DFT results

Formula	Space group	Case	Functional	Remark	Result
RuAl	Pm-3m	vacancy-assisted cobalt migration, on Ru's site, paired with a vacancy of Ru, rich limits set by the pure elements or spontaneous vacancies, ignoring other compounds	PBEsol on r²SCAN geometries	the same calculation in r2SCAN missed its lab check; an upper bound; diffusion in real samples may be far faster	activation energy of diffusion with equilibrium vacancies, Ru-rich 4.11 eV; activation energy of diffusion with equilibrium vacancies, Al-rich 2.86 eV
TaC	Fm-3m	Mo migration by the vacancy mechanism, on Ta's site, paired with a vacancy of Ta, rich limits set by the pure elements or spontaneous vacancies, ignoring other compounds	RPBE on r²SCAN geometries	the same calculation in r2SCAN missed its lab check; a lower path may be missing; diffusion in real samples may be far faster	activation energy of diffusion with equilibrium vacancies, Ta-rich 7.21 eV; activation energy of diffusion with equilibrium vacancies, C-rich 6.80 eV
CoSi$_2$	Fm-3m	vacancy-assisted sodium migration, on Si's site, paired with a vacancy of Si, rich limits set by the pure elements or spontaneous vacancies, ignoring other compounds	PBEsol on r²SCAN geometries	the same calculation in r2SCAN missed its lab check; diffusion in real samples may be far faster	activation energy of diffusion with equilibrium vacancies, Co-rich 2.27 eV; activation energy of diffusion with equilibrium vacancies, Si-rich 3.14 eV
NiAl	Pm-3m	vacancy-assisted tantalum migration, on Ni's site, paired with a vacancy of Ni, rich limits set by the pure elements or spontaneous vacancies, ignoring other compounds	PBEsol on r²SCAN geometries	the same calculation in r2SCAN missed its lab check; an upper bound; diffusion in real samples may be far faster	activation energy of diffusion with equilibrium vacancies, Ni-rich 3.61 eV; activation energy of diffusion with equilibrium vacancies, Al-rich 2.49 eV
Ti	P63/mmc	Si migration by the vacancy mechanism, on Ti's site, paired with a vacancy of Ti	optB86b-vdW on r²SCAN geometries	the same calculation in r2SCAN missed its lab check on differences between solutes	Q with thermal equilibrium vacancies 3.17 eV; E$_a$ for diffusion at constant c$_v$ 0.99 eV
Ti$_2$AlC	P6$_3$/mmc	vacancy-assisted copper migration, on Al's site, paired with a vacancy of Al	RPBE on r²SCAN geometries	the same calculation in r2SCAN missed its lab check; diffusion in real samples may be far faster	activation energy for diffusion including the vacancy formation energy relative to bulk aluminum 3.50 eV
TiSi$_2$	Fddd	vacancy-assisted ruthenium migration, on Ti's site, paired with a vacancy of Ti, axes a < b < c, rich limits set by the pure elements or spontaneous vacancies, ignoring other compounds	PBEsol on r²SCAN geometries	the same calculation in r2SCAN missed its lab check; an upper bound; diffusion in real samples may be far faster	activation energy of diffusion with equilibrium vacancies, Ti-rich 8.05 eV; activation energy of diffusion with equilibrium vacancies, Si-rich 6.04 eV
Al3Sc	Pm-3m	Au migration by the vacancy mechanism, on Al's site, paired with a vacancy of Al, rich limits set by the pure elements or spontaneous vacancies, ignoring other compounds	r²SCAN	this method missed its lab check; diffusion in real samples may be far faster	activation energy of diffusion with equilibrium vacancies, Al-rich 2.68 eV; activation energy of diffusion with equilibrium vacancies, Sc-rich 2.03 eV
TiC	Fm-3m	vacancy-assisted copper migration, on Ti's site, paired with a vacancy of Ti, rich limits set by the pure elements or spontaneous vacancies, ignoring other compounds	r²SCAN	this method missed its lab check; a lower path may be missing; diffusion in real samples may be far faster	activation energy of diffusion with equilibrium vacancies, Ti-rich 7.40 eV; activation energy of diffusion with equilibrium vacancies, C-rich 6.60 eV
WSi$_2$	I4/mmm	vacancy-assisted gold migration, on W's site, paired with a vacancy of W, rich limits set by the pure elements or spontaneous vacancies, ignoring other compounds	PBEsol on r²SCAN geometries	the same calculation in r2SCAN missed its lab check; may not be converged with the cell's size; an upper bound; diffusion in real samples may be far faster	activation energy of diffusion with equilibrium vacancies, W-rich 9.50 eV; activation energy of diffusion with equilibrium vacancies, Si-rich 8.16 eV
WC	P-6m2	vacancy-assisted manganese migration, on W's site, paired with a vacancy of W, rich limits set by the pure elements or spontaneous vacancies, ignoring other compounds	PBEsol on r²SCAN geometries	the same calculation in r2SCAN missed its lab check; diffusion in real samples may be far faster	activation energy of diffusion with equilibrium vacancies, W-rich 10.61 eV; activation energy of diffusion with equilibrium vacancies, C-rich 10.12 eV